Relaxed structures from a DFT study of Bi on Mg's site in Mg3CdTe4 (P-43m)

They can include metastable forms and reference structures, such as a clean host or a free molecule. Learned potentials proposed many of the starting structures, and made any amorphous part.

A periodic cell (BiCd6Mg17Te24, charge +3), relaxed in r2SCAN+rVV10:
48
Lattice="6.4584 -6.4584 6.4584 6.4584 -6.4584 -6.4584 6.4584 12.9167 0" pbc="T T T"
Te 8.133 -4.91 -4.905
Te 11.334 -1.662 -4.803
Te 8.085 1.672 -4.791
Te 11.303 4.784 -4.795
Mg 9.781 0.064 -3.34
Mg 9.61 6.389 -3.341
Bi 6.456 -3.226 -3.222
Mg 12.929 3.161 -3.232
Mg 9.742 -6.529 -3.134
Te 11.31 -4.839 -1.633
Te 14.578 -1.651 -1.622
Te 8.163 -1.558 -1.553
Te 11.291 1.595 -1.619
Te 4.824 1.664 -1.63
Te 14.56 4.778 -1.622
Te 8.089 4.855 -1.631
Te 11.221 8.007 -1.551
Cd 13.08 -6.381 -0.073
Mg 9.684 3.226 -0.061
Mg 16.153 -3.234 0.004
Cd 12.956 -0.02 -0.014
Mg 16.094 3.105 -0.03
Mg 3.296 3.342 -0.04
Cd 6.436 6.469 -0.018
Mg 9.776 -3.319 0.07
Cd 6.385 0.087 0.066
Cd 12.989 6.352 0.065
Mg 9.596 9.765 0.066
Te 11.247 -7.998 1.546
Te 8.084 -4.837 1.622
Te 4.819 -1.627 1.626
Te 11.27 -1.599 1.606
Te 8.131 1.634 1.607
Te 11.234 4.821 1.609
Te 8.105 8.052 1.615
Te 14.51 1.652 1.662
Mg 6.458 -3.228 3.227
Mg 12.903 -3.172 3.22
Mg 9.705 0.016 3.225
Mg 6.525 3.217 3.235
Mg 12.852 3.232 3.23
Mg 9.67 6.441 3.236
Mg 9.628 -6.392 3.319
Te 4.824 -4.817 4.789
Te 8.107 -1.646 4.784
Te 11.263 1.634 4.833
Te 14.528 4.826 4.815
Cd 12.778 6.376 6.385

A periodic cell (BiCd6Mg17Te24, charge +1), relaxed in r2SCAN+rVV10:
48
Lattice="6.4584 -6.4584 6.4584 6.4584 -6.4584 -6.4584 6.4584 12.9167 0" pbc="T T T"
Te 8.2 -4.958 -4.978
Te 11.28 -1.632 -4.833
Te 8.092 1.65 -4.834
Te 11.268 4.811 -4.831
Mg 9.729 0.049 -3.277
Mg 9.626 6.403 -3.267
Mg 9.721 -6.508 -3.194
Bi 6.446 -3.24 -3.244
Mg 12.879 3.209 -3.234
Te 11.273 -4.796 -1.67
Te 4.821 1.627 -1.668
Te 14.526 4.804 -1.661
Te 14.553 -1.637 -1.639
Te 11.272 1.635 -1.617
Te 8.078 4.798 -1.624
Te 8.19 -1.515 -1.516
Te 11.159 7.954 -1.499
Cd 12.984 -6.381 -0.092
Mg 3.281 3.276 -0.061
Mg 9.734 -3.268 0.047
Mg 16.144 -3.231 -0.022
Cd 12.915 -0.017 -0.021
Mg 9.666 3.215 0.003
Mg 16.093 3.179 -0.05
Cd 6.456 6.454 -0.015
Cd 6.394 0.067 0.06
Cd 12.939 6.356 0.066
Mg 9.613 9.705 0.054
Te 11.174 -7.952 1.475
Te 8.069 -4.829 1.619
Te 4.818 -1.655 1.629
Te 11.291 -1.632 1.636
Te 14.541 1.621 1.624
Te 8.081 1.643 1.655
Te 11.249 4.786 1.661
Te 8.062 8.074 1.653
Mg 6.452 -3.239 3.22
Mg 12.919 -3.224 3.218
Mg 9.685 -0.006 3.213
Mg 12.884 3.172 3.217
Mg 6.464 3.262 3.219
Mg 9.675 6.454 3.226
Mg 9.625 -6.436 3.253
Te 8.09 -1.646 4.792
Te 11.262 1.61 4.825
Te 14.538 4.772 4.786
Te 11.278 8.091 4.803
Cd 12.855 6.376 6.377

A periodic cell (BiCd6Mg17Te24, charge -1), relaxed in r2SCAN+rVV10 with forces of up to 0.15 eV/Å left:
48
Lattice="6.4584 -6.4584 6.4584 6.4584 -6.4584 -6.4584 6.4584 12.9167 0" pbc="T T T"
Te 8.212 -5.011 -4.991
Te 11.321 4.799 -4.859
Te 11.289 -1.56 -4.835
Te 8.116 1.667 -4.793
Bi 5.673 -3.807 -3.797
Mg 9.856 6.667 -3.39
Mg 9.623 -0.045 -3.157
Mg 12.887 3.243 -3.178
Mg 6.472 3.258 -3.206
Mg 9.673 -6.491 -3.136
Te 11.256 -4.735 -1.667
Te 8.034 -1.687 -1.687
Te 8.164 4.893 -1.75
Te 8.178 11.171 -1.724
Te 14.539 -1.637 -1.643
Te 11.224 1.647 -1.64
Te 4.891 1.674 -1.564
Te 14.622 4.69 -1.578
Te 11.116 7.825 -1.222
Cd 12.999 -6.308 -0.085
Cd 12.815 -0.049 -0.055
Cd 6.542 6.436 -0.051
Mg 16.138 -3.221 0.009
Mg 9.627 -3.139 -0.034
Cd 6.607 -0.026 -0.023
Mg 3.262 3.275 0.016
Mg 9.662 3.296 -0.035
Cd 6.65 -6.585 0.119
Mg 3.227 -3.175 0.133
Mg 16.291 3.038 0.19
Te 11.06 -7.717 1.378
Te 14.409 1.577 1.596
Te 8.118 1.688 1.648
Te 8.11 -4.76 1.686
Te 11.254 -1.653 1.658
Te 4.856 -1.547 1.665
Te 11.279 4.792 1.676
Te 8.041 8.113 1.681
Mg 6.428 -3.198 3.226
Mg 9.688 0.019 3.222
Mg 12.875 3.17 3.237
Mg 6.435 3.267 3.186
Mg 9.67 6.461 3.206
Mg 9.694 -6.343 3.325
Te 8.095 -1.62 4.825
Te 11.313 8.043 4.786
Te 11.265 1.611 4.864
Cd 12.955 6.333 6.334

A periodic cell (BiCd6Mg17Te24, charge -3), relaxed in r2SCAN+rVV10 with forces of up to 0.12 eV/Å left:
48
Lattice="6.4584 -6.4584 6.4584 6.4584 -6.4584 -6.4584 6.4584 12.9167 0" pbc="T T T"
Te 11.258 4.806 -4.957
Te 7.903 -4.777 -4.787
Te 11.132 -1.55 -4.809
Mg 9.566 -6.436 -3.378
Mg 12.787 -3.15 -3.262
Mg 12.869 3.235 -3.308
Mg 9.695 6.405 -3.238
Mg 9.365 -0.11 -3.089
Mg 6.697 2.976 -2.997
Bi 7.134 -1.824 -2.54
Te 11.283 8.052 -1.771
Te 11.225 -4.874 -1.728
Te 14.495 -1.587 -1.711
Te 11.243 1.677 -1.703
Te 4.562 1.809 -1.664
Te 14.526 4.787 -1.711
Te 8.122 11.168 -1.649
Te 8.184 4.791 -1.526
Te 9.146 -1.288 -0.4
Cd 6.224 -0.182 -0.424
Mg 16.143 -3.233 -0.172
Mg 9.705 -9.695 -0.07
Cd 12.865 -6.47 -0.064
Cd 0.112 0.007 -0.054
Cd 6.315 6.404 -0.1
Cd 12.815 6.442 -0.137
Mg 9.759 9.541 -0.06
Cd 12.792 -0.032 -0.024
Mg 9.677 3.129 0.11
Mg 3.013 3.279 0.088
Mg 10.103 -3.583 0.447
Te 11.272 -8.119 1.54
Te 14.598 -4.799 1.488
Te 8.006 8.045 1.546
Te 4.76 -1.666 1.599
Te 14.568 1.591 1.557
Te 7.812 1.691 1.552
Te 11.313 4.777 1.648
Te 8.036 -5.001 1.663
Te 11.695 -1.733 1.964
Mg 9.523 -0.148 2.788
Mg 6.452 -3.24 3.14
Mg 9.653 6.457 3.137
Mg 9.737 -6.567 3.222
Mg 12.946 3.142 3.206
Te 11.161 1.528 4.616
Te 8.052 -1.6 4.711
Te 11.278 8.044 4.744

A periodic cell (BiCd6Mg17Te24, charge -2, atomic moments summing to 0.6 μB), relaxed in r2SCAN+rVV10 with forces of up to 0.15 eV/Å left:
48
Lattice="6.4584 -6.4584 6.4584 6.4584 -6.4584 -6.4584 6.4584 12.9167 0" pbc="T T T"
Te 11.262 4.809 -4.883
Te 7.957 -4.856 -4.823
Te 11.236 -1.638 -4.83
Mg 9.625 -6.419 -3.325
Mg 12.934 3.264 -3.296
Mg 9.601 -0.081 -3.21
Mg 9.733 6.439 -3.194
Mg 6.578 3.165 -3.08
Bi 6.921 -1.973 -2.992
Te 4.879 -4.825 -1.738
Te 11.243 -4.792 -1.711
Te 11.312 1.716 -1.706
Te 14.552 4.819 -1.694
Te 8.172 11.188 -1.651
Te 14.532 -1.604 -1.613
Te 4.717 1.717 -1.628
Te 8.192 4.791 -1.545
Te 8.857 -1.136 -0.791
Cd 5.962 -0.649 -0.648
Cd 12.842 -6.45 -0.09
Cd 0.083 -0.065 -0.051
Mg 16.085 3.122 -0.11
Cd 12.821 6.427 -0.105
Mg 16.116 -3.248 -0.017
Cd 12.796 -0.008 -0.022
Cd 6.423 6.403 -0.037
Mg 9.75 9.523 -0.027
Mg 9.669 3.089 0.118
Mg 3.107 3.191 0.093
Mg 9.887 -3.391 0.247
Te 11.073 -8.027 1.395
Te 8.023 -4.902 1.628
Te 14.52 -4.85 1.606
Te 7.93 1.618 1.646
Te 14.55 1.556 1.609
Te 11.313 4.759 1.639
Te 8.068 8.028 1.617
Te 4.76 -1.708 1.654
Te 11.448 -1.658 1.855
Mg 9.696 -6.467 3.212
Mg 6.478 -3.226 3.208
Mg 9.61 0.045 3.158
Mg 12.97 3.181 3.217
Mg 6.474 3.275 3.219
Mg 9.696 6.407 3.194
Te 8.092 -1.629 4.819
Te 11.267 1.619 4.8
Te 11.309 8.025 4.769

A periodic cell (BiCd6Mg17Te24, atomic moments summing to 0.6 μB), relaxed in r2SCAN+rVV10:
48
Lattice="6.4584 -6.4584 6.4584 6.4584 -6.4584 -6.4584 6.4584 12.9167 0" pbc="T T T"
Te 8.344 -5.006 -5.045
Te 11.287 -1.574 -4.809
Te 8.15 1.666 -4.804
Te 11.304 4.856 -4.822
Bi 5.963 -3.692 -3.706
Mg 9.752 -6.485 -3.16
Mg 9.64 -0.036 -3.16
Mg 12.859 3.215 -3.214
Mg 9.675 6.435 -3.205
Te 11.275 -4.735 -1.655
Te 8.008 -1.707 -1.701
Te 14.519 4.814 -1.661
Te 14.562 -1.636 -1.629
Te 4.887 1.643 -1.624
Te 11.26 1.622 -1.608
Te 8.075 4.792 -1.633
Te 11.102 7.878 -1.315
Cd 13.024 -6.298 -0.098
Mg 3.331 3.313 -0.056
Mg 9.648 -3.152 -0.025
Mg 16.177 -3.204 0.004
Cd 6.538 -0.033 -0.022
Cd 12.927 -0.002 -0.003
Mg 9.683 3.231 0.015
Mg 16.128 3.228 -0.03
Cd 6.49 6.462 -0.001
Cd 6.555 -6.547 0.135
Mg 3.181 -3.175 0.119
Te 11.111 -7.787 1.383
Te 11.285 -1.621 1.63
Te 8.092 1.642 1.646
Te 14.582 1.619 1.628
Te 8.107 -4.772 1.661
Te 4.861 -1.609 1.658
Te 11.278 4.781 1.691
Te 8.064 8.093 1.691
Mg 6.451 -3.219 3.24
Mg 12.917 -3.231 3.201
Mg 9.7 0.015 3.219
Mg 12.92 3.16 3.223
Mg 6.463 3.269 3.198
Mg 9.695 6.463 3.247
Mg 9.671 -6.375 3.291
Te 4.846 -4.828 4.838
Te 8.104 -1.616 4.813
Te 11.287 1.621 4.843
Te 14.596 4.752 4.761
Cd 12.951 6.38 6.373

A periodic cell (BiCd6Mg17Te24, charge +2, atomic moments summing to 0.6 μB), relaxed in r2SCAN+rVV10:
48
Lattice="6.4584 -6.4584 6.4584 6.4584 -6.4584 -6.4584 6.4584 12.9167 0" pbc="T T T"
Te 8.174 -4.938 -4.936
Te 11.32 -1.649 -4.81
Te 8.09 1.659 -4.799
Te 11.293 4.798 -4.802
Mg 9.764 0.053 -3.307
Mg 9.618 6.398 -3.305
Mg 9.744 -6.517 -3.156
Bi 6.458 -3.23 -3.23
Mg 12.92 3.181 -3.232
Te 11.306 -4.821 -1.646
Te 14.58 -1.645 -1.624
Te 11.293 1.613 -1.621
Te 4.825 1.653 -1.637
Te 8.085 4.831 -1.626
Te 14.555 4.792 -1.638
Te 8.183 -1.534 -1.529
Te 11.198 7.984 -1.527
Cd 13.041 -6.387 -0.07
Mg 16.154 -3.235 0.005
Cd 12.947 -0.018 -0.018
Mg 16.096 3.138 -0.032
Mg 9.686 3.224 -0.038
Mg 3.289 3.316 -0.037
Cd 6.446 6.465 -0.016
Mg 9.766 -3.295 0.058
Cd 6.399 0.085 0.068
Cd 12.978 6.356 0.066
Mg 9.609 9.745 0.054
Te 11.209 -7.975 1.522
Te 8.084 -4.828 1.622
Te 4.824 -1.636 1.625
Te 11.286 -1.612 1.62
Te 8.121 1.642 1.628
Te 14.523 1.642 1.65
Te 11.246 4.812 1.627
Te 8.095 8.066 1.627
Mg 6.459 -3.229 3.226
Mg 12.91 -3.191 3.224
Mg 9.703 0.009 3.221
Mg 6.51 3.235 3.233
Mg 12.864 3.214 3.226
Mg 9.677 6.449 3.23
Mg 9.63 -6.402 3.299
Te 4.824 -4.817 4.798
Te 8.105 -1.644 4.793
Te 11.265 1.628 4.833
Te 14.531 4.808 4.802
Cd 12.811 6.379 6.387

A periodic cell (BiCd6Mg17Te24, atomic moments summing to 0.6 μB), relaxed in r2SCAN+rVV10 with forces of up to 0.13 eV/Å left:
48
Lattice="6.4584 -6.4584 6.4584 6.4584 -6.4584 -6.4584 6.4584 12.9167 0" pbc="T T T"
Te 8.234 -5.138 -5.043
Te 11.237 -1.643 -4.83
Te 8.054 1.564 -4.81
Te 11.199 4.763 -4.788
Bi 6.931 -2.755 -3.698
Mg 12.925 3.212 -3.267
Mg 9.686 -6.571 -3.154
Mg 12.906 -3.178 -3.236
Mg 9.729 0.029 -3.188
Mg 6.504 3.215 -3.199
Mg 9.741 6.491 -3.137
Te 4.938 -4.715 -1.76
Te 11.223 -4.769 -1.703
Te 4.847 1.597 -1.656
Te 14.529 -1.644 -1.6
Te 17.701 1.595 -1.618
Te 11.324 1.657 -1.612
Te 8.114 4.812 -1.603
Te 14.476 4.788 -1.613
Te 8.072 11.179 -1.632
Te 8.284 -1.436 -1.323
Cd 12.862 -6.398 -0.094
Cd 12.802 6.502 -0.063
Mg 16.091 -3.286 0.019
Cd 12.873 -0.042 0.035
Mg 16.016 3.117 -0.023
Mg 3.242 3.176 -0.021
Mg 9.678 3.197 0.029
Cd 6.433 6.432 -0.012
Mg 9.732 9.577 -0.049
Mg 9.712 -3.319 0.121
Cd 6.353 0.035 0.137
Te 11.004 -7.924 1.421
Te 11.263 4.82 1.634
Te 8.086 8.056 1.612
Te 8.022 -4.869 1.66
Te 4.787 -1.719 1.667
Te 11.285 -1.676 1.713
Te 8.079 1.64 1.704
Te 14.52 1.551 1.684
Mg 12.882 3.195 3.203
Mg 9.652 6.425 3.229
Mg 9.588 -6.455 3.304
Mg 6.437 -3.267 3.254
Mg 9.654 -0.044 3.271
Te 11.251 1.616 4.83
Te 8.052 -1.675 4.86
Cd 12.781 6.281 6.391

A periodic cell (BiCd6Mg17Te24, charge -1), relaxed in r2SCAN+rVV10:
48
Lattice="6.4584 -6.4584 6.4584 6.4584 -6.4584 -6.4584 6.4584 12.9167 0" pbc="T T T"
Te 8.224 -5.049 -5.033
Te 11.225 -1.632 -4.834
Te 11.215 4.832 -4.838
Mg 9.716 -6.566 -3.254
Mg 9.663 0.066 -3.285
Mg 9.517 6.396 -3.265
Mg 12.877 -3.196 -3.219
Mg 6.421 3.177 -3.212
Mg 12.805 3.23 -3.213
Bi 6.816 -3.806 -2.627
Te 11.216 -4.8 -1.681
Te 14.532 -1.609 -1.661
Te 17.667 1.615 -1.654
Te 14.604 4.674 -1.699
Te 4.779 1.597 -1.638
Te 11.19 1.67 -1.606
Te 8.019 4.736 -1.598
Te 8.267 -1.419 -1.411
Te 10.856 7.727 -1.302
Cd 7.191 -5.856 -0.595
Cd 12.888 0.033 -0.051
Mg 3.195 3.263 -0.063
Cd 12.773 -6.464 -0.023
Mg 16.089 -3.228 -0.02
Cd 6.442 6.455 -0.01
Mg 9.709 -9.683 0.064
Mg 9.713 -3.241 0.094
Cd 6.422 0.109 0.082
Mg 9.75 3.349 0.116
Mg 9.545 9.678 0.078
Te 11.451 4.94 1.546
Te 11.324 -8.142 1.619
Te 14.483 -4.827 1.586
Te 4.869 -1.705 1.589
Te 14.489 1.637 1.615
Te 11.332 -1.606 1.668
Te 8.106 1.703 1.687
Te 7.985 8.059 1.721
Te 8.191 -4.814 1.804
Mg 9.739 6.374 3.131
Mg 9.743 -6.609 3.216
Mg 9.673 -0.005 3.226
Mg 12.81 3.236 3.178
Mg 6.433 -3.267 3.263
Te 8.039 -1.596 4.811
Te 11.248 1.628 4.835
Te 14.509 4.753 4.798
Cd 12.828 6.389 6.339

A periodic cell (BiCd6Mg17Te24, charge -1), relaxed in r2SCAN+rVV10 with forces of up to 0.14 eV/Å left:
48
Lattice="6.4584 -6.4584 6.4584 6.4584 -6.4584 -6.4584 6.4584 12.9167 0" pbc="T T T"
Te 8.277 -5.099 -5.044
Te 11.262 4.799 -4.792
Bi 7.197 -2.575 -3.72
Mg 9.428 -0.289 -3.439
Mg 12.931 -3.162 -3.206
Mg 6.512 3.217 -3.184
Mg 12.871 3.177 -3.2
Mg 9.736 6.49 -3.154
Mg 9.648 -6.547 -3.142
Te 11.178 1.522 -1.773
Te 4.867 -4.787 -1.682
Te 11.197 -4.732 -1.707
Te 14.556 -1.611 -1.59
Te 17.725 1.609 -1.63
Te 4.814 1.673 -1.624
Te 8.161 4.792 -1.619
Te 14.465 4.776 -1.583
Te 8.105 11.192 -1.629
Te 8.306 -1.371 -1.138
Cd 12.883 -6.355 -0.107
Cd 12.814 0.025 -0.05
Mg 16.164 -3.229 0
Mg 9.723 3.124 -0.03
Mg 16.084 3.169 0.001
Cd 6.558 6.484 -0.042
Cd 12.758 6.463 -0.027
Mg 9.739 9.577 -0.022
Mg 3.205 3.308 0.062
Mg 9.704 -3.324 0.177
Cd 6.3 0.095 0.175
Te 11.12 -7.912 1.444
Te 14.519 -4.79 1.58
Te 14.526 1.556 1.63
Te 4.936 4.849 1.573
Te 8.024 -4.92 1.687
Te 4.77 -1.697 1.703
Te 11.335 -1.657 1.706
Te 8.094 1.67 1.714
Te 11.255 4.75 1.65
Te 8.105 8.099 1.667
Mg 6.465 -3.252 3.242
Mg 9.693 -0.021 3.231
Mg 12.934 3.186 3.209
Mg 9.68 6.424 3.219
Mg 9.661 -6.461 3.307
Te 8.069 -1.62 4.815
Te 11.296 1.619 4.828
Cd 12.845 6.34 6.398

A periodic cell (BiCd6Mg17Te24, charge -2, atomic moments summing to 0.6 μB), relaxed in r2SCAN+rVV10:
48
Lattice="6.4584 -6.4584 6.4584 6.4584 -6.4584 -6.4584 6.4584 12.9167 0" pbc="T T T"
Cd 6.546 -6.347 -6.373
Te 11.269 4.885 -4.851
Te 8.114 1.661 -4.845
Te 8.031 -4.666 -4.749
Mg 9.642 -6.361 -3.335
Mg 9.888 6.696 -3.252
Mg 9.636 -0.059 -3.212
Mg 12.812 3.263 -3.214
Bi 4.934 -3.591 -2.847
Te 8.044 -1.728 -1.755
Te 8.069 4.839 -1.757
Te 8.123 -8.108 -1.719
Te 11.281 -4.775 -1.698
Te 14.559 -1.587 -1.691
Te 1.601 -1.589 -1.598
Te 4.874 1.597 -1.594
Te 11.205 1.641 -1.642
Te 10.886 7.262 -0.704
Cd 13.015 -6.371 -0.141
Mg 9.638 -3.181 -0.082
Mg 3.428 -3.138 -0.141
Cd 6.617 -0.076 -0.057
Mg 9.696 -9.683 -0.038
Mg 16.142 -3.17 -0.016
Cd 12.879 0.011 -0.044
Mg 3.234 3.159 0.033
Mg 9.679 3.333 -0.028
Cd 6.58 6.442 0.041
Cd 6.783 -6.715 0.3
Te 11.197 -7.865 1.356
Te 11.274 -1.653 1.593
Te 4.872 -1.565 1.646
Te 14.51 1.631 1.58
Te 8.126 1.666 1.616
Te 4.838 4.847 1.606
Te 8.188 -4.774 1.732
Te 8.046 8.24 1.662
Te 11.332 4.634 1.83
Mg 9.701 6.522 3.122
Mg 12.879 -3.261 3.219
Mg 6.435 -3.216 3.232
Mg 9.72 0.011 3.192
Mg 6.46 3.257 3.186
Mg 9.768 -6.516 3.265
Mg 12.977 3.095 3.382
Te 8.159 -1.653 4.784
Te 11.291 8.074 4.809
Te 11.264 1.56 4.915

A periodic cell (BiCd6Mg17Te24, charge -2, atomic moments summing to 0.6 μB), relaxed in r2SCAN+rVV10:
48
Lattice="6.4584 -6.4584 6.4584 6.4584 -6.4584 -6.4584 6.4584 12.9167 0" pbc="T T T"
Te 11.323 4.877 -4.87
Te 8.014 -4.713 -4.731
Mg 9.878 6.776 -3.407
Mg 9.628 -6.409 -3.285
Bi 4.991 -3.548 -3.151
Mg 9.624 -0.026 -3.228
Mg 12.867 3.29 -3.201
Te 8.111 4.874 -1.795
Te 11.272 -4.729 -1.748
Te 8.071 -1.695 -1.743
Te 14.553 -1.598 -1.688
Te 11.19 1.684 -1.685
Te 8.207 -8.203 -1.645
Te 1.72 -1.672 -1.637
Te 4.867 1.632 -1.574
Te 10.989 7.366 -0.909
Cd 13.074 -6.278 -0.233
Mg 9.627 -3.184 -0.075
Cd 6.62 -0.056 -0.068
Cd 12.785 -0.026 -0.117
Mg 3.372 -3.249 -0.011
Mg 16.162 -3.154 -0.008
Cd 0.175 0.03 0.022
Mg 9.679 3.361 -0.043
Cd 6.578 6.437 -0.025
Mg 3.208 3.175 0.065
Mg 9.804 -9.794 0.159
Cd 6.793 -6.694 0.238
Te 11.181 -7.694 1.241
Te 14.372 1.595 1.528
Te 14.569 -4.757 1.604
Te 11.258 -1.668 1.597
Te 4.863 -1.561 1.627
Te 8.134 1.688 1.601
Te 4.829 4.885 1.582
Te 8.161 -4.766 1.733
Te 8.048 8.171 1.677
Te 11.326 4.708 1.787
Mg 6.458 3.29 3.144
Mg 9.799 -6.471 3.248
Mg 6.42 -3.196 3.234
Mg 12.885 -3.233 3.236
Mg 9.731 0.031 3.175
Mg 9.718 6.518 3.184
Mg 12.955 3.138 3.336
Te 4.88 -4.856 4.841
Te 8.172 -1.642 4.766
Te 11.268 1.596 4.889

A periodic cell (BiCd6Mg17Te24, charge -1), relaxed in r2SCAN+rVV10:
48
Lattice="6.4584 -6.4584 6.4584 6.4584 -6.4584 -6.4584 6.4584 12.9167 0" pbc="T T T"
Te 11.335 4.798 -4.871
Te 8.043 -4.804 -4.839
Te 8.148 1.613 -4.839
Mg 9.642 -6.334 -3.256
Mg 9.848 0.055 -3.264
Mg 9.702 6.376 -3.284
Mg 6.552 3.213 -3.215
Mg 12.952 3.255 -3.223
Bi 6.076 -2.664 -2.661
Te 8.141 -8.082 -1.655
Te 11.326 -4.762 -1.682
Te 1.702 -1.681 -1.682
Te 4.757 1.774 -1.689
Te 14.594 -1.645 -1.635
Te 11.36 1.702 -1.599
Te 8.178 4.766 -1.611
Te 11.122 7.857 -1.424
Te 8.494 -1.299 -1.327
Cd 5.701 -0.63 -0.628
Cd 13.005 -6.396 -0.136
Mg 16.174 3.175 -0.069
Cd 6.486 6.405 -0.054
Mg 16.195 -3.255 -0.028
Cd 0.137 -0.032 -0.016
Cd 12.942 -0.02 -0.017
Mg 9.82 -3.238 0.056
Mg 9.632 3.096 0.111
Mg 3.19 3.218 0.077
Cd 12.973 6.33 0.072
Mg 9.674 9.677 0.083
Te 11.131 -7.862 1.402
Te 7.929 1.499 1.53
Te 8.05 -4.769 1.587
Te 14.602 1.619 1.622
Te 4.88 4.814 1.619
Te 11.383 -1.623 1.704
Te 11.279 4.743 1.675
Te 8.05 8.047 1.655
Te 4.741 -1.663 1.788
Mg 9.633 0.062 3.118
Mg 9.657 -6.363 3.21
Mg 6.573 3.208 3.16
Mg 12.949 3.179 3.24
Mg 9.71 6.45 3.216
Mg 6.479 -3.217 3.262
Te 8.162 -1.634 4.797
Te 11.297 1.584 4.793
Te 11.338 8.032 4.815

A periodic cell (BiCd6Mg17Te24, charge -1), relaxed in r2SCAN+rVV10:
48
Lattice="6.4584 -6.4584 6.4584 6.4584 -6.4584 -6.4584 6.4584 12.9167 0" pbc="T T T"
Te 8.303 -5.048 -5.238
Te 11.261 4.834 -4.866
Te 11.25 -1.631 -4.842
Mg 9.706 0.088 -3.281
Mg 12.896 3.253 -3.253
Mg 9.635 6.443 -3.267
Mg 9.519 -6.236 -3.065
Bi 7.16 -3.839 -2.672
Te 4.809 1.636 -1.745
Te 17.673 1.68 -1.682
Te 8.053 4.802 -1.667
Te 11.4 -4.781 -1.647
Te 14.55 -1.575 -1.646
Te 11.292 1.678 -1.642
Te 14.515 4.792 -1.634
Te 8.238 -1.287 -1.406
Te 11.067 7.903 -1.409
Mg 9.543 -3.367 -0.164
Mg 3.265 3.303 -0.162
Mg 16.129 -3.224 -0.056
Mg 9.7 -9.613 0.033
Cd 12.837 -0.038 0.013
Mg 9.671 3.248 -0.019
Cd 6.439 6.449 -0.026
Cd 12.825 -6.52 0.053
Mg 3.198 -3.137 0.068
Cd 6.267 0.088 0.093
Cd 12.929 6.387 0.058
Te 14.552 -4.811 1.569
Te 11.216 -1.724 1.574
Te 14.532 1.607 1.579
Te 8.073 1.679 1.615
Te 8.038 8.103 1.612
Te 11.308 -8.161 1.664
Te 8.04 -4.831 1.67
Te 11.25 4.761 1.691
Te 4.73 -1.56 1.76
Mg 9.702 -6.519 3.116
Mg 9.674 -0.023 3.136
Mg 6.434 -3.19 3.219
Mg 12.911 -3.237 3.156
Mg 12.912 3.149 3.213
Mg 6.492 3.291 3.209
Mg 9.67 6.488 3.185
Te 14.549 4.771 4.743
Te 8.062 -1.567 4.777
Te 11.248 1.593 4.792
Cd 12.82 6.399 6.273

A periodic cell (BiCd6Mg17Te24, charge -3), relaxed in r2SCAN+rVV10 with forces of up to 0.12 eV/Å left:
48
Lattice="6.4584 -6.4584 6.4584 6.4584 -6.4584 -6.4584 6.4584 12.9167 0" pbc="T T T"
Te 7.933 -4.873 -4.859
Te 11.277 4.829 -4.925
Te 11.162 -1.572 -4.771
Mg 9.611 -6.428 -3.366
Mg 12.874 3.248 -3.282
Mg 12.869 -3.13 -3.212
Mg 9.318 -0.126 -3.151
Mg 9.695 6.406 -3.215
Mg 6.622 3.121 -3.053
Bi 7.165 -2.061 -2.825
Te 11.22 -4.817 -1.71
Te 11.224 1.682 -1.727
Te 14.538 4.804 -1.713
Te 11.283 8.027 -1.738
Te 8.2 11.154 -1.701
Te 14.512 -1.539 -1.638
Te 4.672 1.786 -1.619
Te 8.173 4.8 -1.514
Cd 5.947 -0.616 -0.755
Te 8.875 -1.128 -0.508
Mg 16.131 -3.192 -0.093
Mg 16.13 3.161 -0.127
Cd 12.848 6.451 -0.108
Cd 12.841 -6.451 -0.049
Cd 12.756 0.017 -0.014
Cd 6.371 6.395 -0.004
Mg 9.757 9.515 -0.04
Mg 9.676 3.113 0.125
Mg 3.065 3.247 0.116
Mg 9.92 -3.419 0.293
Te 11.224 -8.161 1.45
Te 14.54 -4.762 1.523
Te 4.775 -1.698 1.618
Te 14.561 1.573 1.57
Te 11.332 4.774 1.64
Te 8.036 8.054 1.606
Te 8.081 -4.982 1.665
Te 7.928 1.716 1.695
Te 11.526 -1.669 1.904
Mg 9.6 0.019 3.086
Mg 9.836 -6.545 3.2
Mg 6.503 -3.236 3.157
Mg 12.97 3.16 3.199
Mg 9.681 6.431 3.152
Te 11.312 8.025 4.724
Te 8.074 -1.608 4.786
Te 11.262 1.607 4.767
Cd 6.588 -6.529 6.33

A periodic cell (BiCd6Mg17Te24, charge -2, atomic moments summing to 0.6 μB), relaxed in r2SCAN+rVV10:
48
Lattice="6.4584 -6.4584 6.4584 6.4584 -6.4584 -6.4584 6.4584 12.9167 0" pbc="T T T"
Te 11.336 4.878 -4.861
Te 8.128 1.699 -4.844
Te 8.043 -4.744 -4.731
Mg 9.87 6.778 -3.416
Mg 9.633 -6.445 -3.257
Bi 5.015 -3.487 -3.262
Mg 9.631 -0.044 -3.227
Mg 6.442 3.226 -3.219
Mg 12.885 3.285 -3.195
Te 11.283 -4.73 -1.757
Te 8.132 4.875 -1.793
Te 8.078 -1.713 -1.74
Te 14.557 -1.611 -1.682
Te 11.197 1.671 -1.691
Te 1.735 -1.695 -1.645
Te 4.881 1.625 -1.576
Te 14.697 4.656 -1.616
Te 11.046 7.426 -0.98
Cd 13.111 -6.263 -0.245
Mg 9.623 -3.214 -0.071
Cd 6.626 -0.072 -0.069
Cd 12.768 -0.055 -0.121
Mg 3.365 -3.263 0.009
Mg 16.174 -3.156 0.002
Cd 0.194 0.011 0.018
Mg 9.682 3.341 -0.047
Cd 6.587 6.438 -0.038
Mg 3.224 3.162 0.067
Cd 6.798 -6.714 0.205
Mg 16.32 3.046 0.268
Te 11.14 -7.62 1.172
Te 14.333 1.564 1.541
Te 11.252 -1.691 1.6
Te 4.87 -1.574 1.628
Te 8.138 1.675 1.6
Te 4.841 4.886 1.573
Te 8.142 -4.785 1.732
Te 8.058 8.156 1.677
Te 11.315 4.725 1.763
Mg 6.466 3.287 3.135
Mg 6.421 -3.208 3.241
Mg 9.735 0.02 3.176
Mg 9.72 6.512 3.2
Mg 9.803 -6.472 3.25
Mg 12.936 3.151 3.321
Te 8.183 -1.657 4.769
Te 4.891 -4.872 4.854
Te 11.268 1.598 4.886
